BaSrIn(1 1 0) surface in F-43m, cubic, film 14.4 angstroms in thickness
functional: HSE03
WF: 2.69 eV

TaSnSe4 in C2/m, monoclinic, ultrathin sheet, thickness of 3 layers
functional: HSE06+D3(BJ)
remark: doubtful
WF: 5.32 eV